Simulation summary

MoF3 (Pm-3m) by HSE -> electronic contribution to the dielectric constant 2.43, index of refraction 1.56, optical anisotropy Δn 0.000, reflectance R (hν < E$_{g}$) 0.048, optical polarizability 5.36 Å³ per formula unit
CsLuW$_{2}$O$_{8}$ (P2/c, No. 13), free carriers (electrons) by r²SCAN with spin–orbit coupling (remark: The electrons are so heavy that they may hop rather than move in bands, which the calculation assumes) -> thermoelectric power (TEP) at 600 K with doping of 1e+18 per cubic centimetre -755 μV K⁻¹, thermoelectric power (TEP) at 600 K with doping of 1e+19 per cubic centimetre -557 μV K⁻¹, thermoelectric power (TEP) at 600 K with doping of 1e+20 per cubic centimetre -358 μV K⁻¹, thermoelectric power (TEP) at 600 K with doping of 1e+21 per cubic centimetre -155 μV K⁻¹
NbIrSn (F-43m), at 300 K by r²SCAN -> cutoff frequency for 50% of the phonon heat transport 69 cm⁻¹, cutoff frequency for 90% of the phonon heat transport 166 cm⁻¹
Ba$_{5}$Cd$_{2}$Sb$_{4}$O$_{2}$ (C2/m, No. 12) by r²SCAN+rVV10 (remark: has imaginary modes; without LO-TO splitting) -> highest optical phonon frequency at Γ 296 cm⁻¹
LuCuO$_{2}$ (R$\bar{3}$m, No. 166), free carriers (electrons) by HSE06 with spin–orbit coupling -> thermoelectric power (TEP) at room temperature with doping of 1e+18 per cubic centimetre -489 μV K⁻¹, thermoelectric power (TEP) at room temperature with doping of 1e+19 per cubic centimetre -300 μV K⁻¹, thermoelectric power (TEP) at room temperature with doping of 1e+20 per cubic centimetre -160 μV K⁻¹, thermoelectric power (TEP) at room temperature with doping of 1e+21 per cubic centimetre -57 μV K⁻¹
MnIn$_{2}$F$_{6}$ (P$\bar{1}$, No. 2) by r²SCAN+U -> root-mean-square displacement of manganese atoms along a at 298 K 0.112 angstrom, rms vibrational amplitude of Mn in the b direction at 298 K 0.099 angstrom, u$_{rms}$,∥c(Mn, 298 K) 0.102 angstrom, root-mean-square displacement of indium atoms along a at 298 K 0.118 angstrom, rms vibrational amplitude of In in the b direction at 298 K 0.090 angstrom, u$_{rms}$,∥c(In, 298 K) 0.084 angstrom
GeAs$_{2}$O$_{7}$ (P$\bar{1}$, No. 2), free carriers (electrons) by r²SCAN with spin–orbit coupling -> maximum power factor divided by relaxation time at room temperature 2.8 ×10¹⁰ W/(m K² s), maximum power factor divided by relaxation time at 600 K 7.6 ×10¹⁰ W/(m K² s), maximum power factor divided by relaxation time at 900 K 14 ×10¹⁰ W/(m K² s)
Be$_{3}$Mn$_{4}$Ge$_{3}$O$_{12}$S (P$\bar{4}$3n, No. 218) by r²SCAN+U -> 1D u$_{rms}$(Be) at 0 K 0.059 angstrom, 1D u$_{rms}$(Mn) at 0 K 0.045 angstrom, 1D u$_{rms}$(Ge) at 0 K 0.036 angstrom, 1D u$_{rms}$(O) at 0 K 0.057 angstrom, 1D u$_{rms}$(S) at 0 K 0.052 angstrom